{"compound": "goethite (HFeO2)", "space_group": "Pnma", "system": "+2% biaxial strain in the (010) plane", "method": "GGA-PBE", "average electron effective mass [mₑ]": 2.40}